crystal	symmetry	system	method	dopant formation energy ΔE_f at E_F = E_VBM + E_g/2 [eV]
Ca4Ta6O19	I23	Zr on Ta's site	the study of a defect (r²SCAN, against HSE06's band edges)	0.36
Aurivillius-phase SrBi2Ta2O9	Cmc21	Zr on Ta's site	the study of a defect (r²SCAN, against HSE06's band edges)	0.21
polar orthorhombic ZrO₂	-	Sc_Zr center	the study of a defect (r²SCAN, against HSE06's band edges)	-0.15
Mg2ZnS3	Cc	Li on Mg's site	the study of a defect (r²SCAN, against HSE06's band edges, with one trapped carrier's self-interaction removed)	0.06
Sr₂Sc₂O₅	C2/m	Mg_Sc center	the study of a defect (r²SCAN, against HSE06's band edges)	-0.39
ordered AgAlSe₁.₅S₀.₅	C2	Be_Al center	the study of a defect (r²SCAN, against HSE06's band edges)	0.38
15R-ZnS	-	Li_Zn center	the study of a defect (r²SCAN, against HSE06's band edges, with one trapped carrier's self-interaction removed)	-0.19
Tl₂Hg₅Te₈	I4̄m2	Na_Hg center	the study of a defect (r²SCAN+rVV10, against HSE06's band edges)	0.52
Be2Si2AsP3	C2	Li on Be's site	the study of a defect (r²SCAN, against HSE06's band edges)	1.21
ordered ZnSn₀.₅Si₀.₅P₂	I4̄	Li_Zn center	the study of a defect (r²SCAN, against HSE06's band edges)	0.32
LiTa₃O₈	P2₁/c	Zr_Ta center	the study of a defect (r²SCAN, against HSE06's band edges)	0.46